Calculated properties

With r2SCAN+D3(BJ)-ATM, we obtain for ordered Si1.75Ge1.25P4 in P1 (remark: doubtful: it includes the strain energy of another functional's geometry) an energy relative to the composition-weighted average of Si3P4 and Ge3P4 in their P31c forms of 2.352 meV atom⁻¹.